crystal  symmetry  case  functional  change in cell volume induced by one extra aluminum atom [Å³]  Δμ_tot of the cell upon incorporation of a single Al atom [Bohr magnetons]
Cr5N6  P63/mcm  interstitial Al  r2SCAN meta-GGA  11.8  3
rock-salt CdS  Fm-3m  interstitial Al  r2SCAN meta-GGA  32.7  0.00
ScIrO4  P21/c, #14  aluminum interstitial  r2SCAN meta-GGA  7.8  0.99